DFT results

With r2SCAN+rVV10, we obtain for a neutral S atom on Si's site in clean Si(001)-2×1, with its top two layers of Ge (2.36 nm² cell) (remark: this method missed its lab check; may include the trapping of the dopant's carrier) a segregation energy from the ninth atomic layer to the third atomic layer (between the dimer rows) (negative if favourable) of -0.57 eV, a segregation energy from the ninth atomic layer to the third atomic layer (under a dimer row) (negative if favourable) of -1.39 eV and a segregation energy from the ninth atomic layer to the fourth atomic layer (between the dimer rows) (negative if favourable) of -0.21 eV.
Calculations on a neutral N atom on Si's site in Si(001)-2x1:Br (A = 2.36 nm² per surface cell) with RPBE//r2SCAN+rVV10 (remark: r2SCAN+rVV10 missed its lab check; includes a rearrangement of the surface) yield a segregation energy from the ninth atomic layer to the third atomic layer (between the dimer rows) (negative if favourable) of 0.17 eV, a segregation energy from the ninth atomic layer to the third atomic layer (under a dimer row) (negative if favourable) of -0.37 eV, a segregation energy from the ninth atomic layer to the fourth atomic layer (between the dimer rows) (negative if favourable) of 0.15 eV, a segregation energy from the ninth atomic layer to the fourth atomic layer (under a dimer row) (negative if favourable) of -0.27 eV and a segregation energy from the ninth atomic layer to the sixth atomic layer (negative if favourable) of 0.01 eV.
With HSE06-D3(BJ)//r2SCAN+rVV10, we obtain for a neutral Bi atom on Si's site in clean Si(001)-2×1, with its top two layers of Ge (2.36 nm² cell) (remark: r2SCAN+rVV10 missed its lab check; its electronic state is in doubt; may include the trapping of the dopant's carrier; the reference's carrier lies at the surface, so it depends on that one's depth) a segregation energy from the ninth atomic layer to the third atomic layer (between the dimer rows) (negative if favourable) of -0.56 eV, a segregation energy from the ninth atomic layer to the fourth atomic layer (between the dimer rows) (negative if favourable) of -0.34 eV, a segregation energy from the ninth atomic layer to the fourth atomic layer (under a dimer row) (negative if favourable) of -0.21 eV and a segregation energy from the ninth atomic layer to the sixth atomic layer (negative if favourable) of -0.20 eV.